Calculated properties

## wet-etch step in which HF and H₃O⁺ in water jointly break the Si-Ge bond of the SiGe cluster model SiH₂(OH)-GeH₃, associative reaction path, 1 M etchant as a preformed complex, 3 added explicit waters
r²SCAN-D4/SMD//B3LYP-D4 results
remark: this method missed its lab check
Gibbs free energy of the reactant complex relative to the separated reactants at 25 °C: 25.4 kJ mol⁻¹
Gibbs free energy difference ΔG at 25 °C of transition state 1 (Si-F formation accompanied by H transfer) with respect to the sum of the isolated reactants: 67.5 kJ mol⁻¹
free energy of the adduct intermediate relative to the isolated reactants at 25 °C: 65.1 kJ mol⁻¹
ΔG(TS2, Si–Ge cleavage + 2 H transfers) vs. separated reactants at 25 °C: 84.8 kJ mol⁻¹
relative free energy of the product complex (PC) at 25 °C, with the sum of the isolated reactants set to zero: -79.0 kJ mol⁻¹

## wet-etch step in which aqueous F⁻ breaks the Ge-O bond of Ge(OH)₃-OSiH₃ (cluster model for SiGe oxide), 6 additional explicit water molecules, 1 M etchant, associative mechanism
r²SCAN-D4/SMD//B3LYP-D4 results
remark: this method missed its lab check
Gibbs free energy of the reactant complex relative to the separated reactants at 25 °C: -7.3 kJ mol⁻¹
Gibbs free energy of the first transition state (Ge-F bond formation) relative to the separated reactants at 25 °C: 19.2 kJ mol⁻¹
free energy of the adduct intermediate relative to the isolated reactants at 25 °C: -8.5 kJ mol⁻¹
ΔG_TS2 relative to the free reactants (Ge-O breaking, T = 25 °C): 38.3 kJ mol⁻¹
relative free energy of the product complex (PC) at 25 °C, with the sum of the isolated reactants set to zero: 6.8 kJ mol⁻¹

## cleavage of the Zr–O bond by aqueous OH⁻ in the ZrF₃-OZr(OH)₃ cluster model of ZrO₂, 3 extra explicit H2O, [etchant] = 1 M, hydrolysis pathway
ωB97M-V/C-PCM//B3LYP-D4 results
remark: this method missed its lab check; includes the metal's uptake of water; the metal may hold too few waters; forms with a further bridge, which can be much lower, were left out
Gibbs free energy of the reactant complex relative to the separated reactants at 25 °C: -234.7 kJ mol⁻¹
relative Gibbs free energy of the Zr–O cleavage TS at 25 °C (separated reactants = 0): -156.0 kJ mol⁻¹

## aqueous-phase reaction in which H₂O₂ oxidizes the Ge-H bond of a Ge(SiH₃)(OH)₂-H cluster used to model SiGe, multistep oxidation in 1 M etchant with 3 extra explicit solvent waters
PBE0-D3(BJ)/SMD//B3LYP-D4 results
remark: this method missed its lab check
Gibbs free energy of the reactant complex relative to the separated reactants at 25 °C: 14.0 kJ mol⁻¹
free energy of the adduct intermediate relative to the isolated reactants at 25 °C: 80.4 kJ mol⁻¹
free energy of the second transition state (formation of the H-O bond with cleavage of the Ge-H and O-O bonds) with respect to the isolated reactants at 25 °C: 133.5 kJ mol⁻¹
relative free energy of the product complex (PC) at 25 °C, with the sum of the isolated reactants set to zero: -364.9 kJ mol⁻¹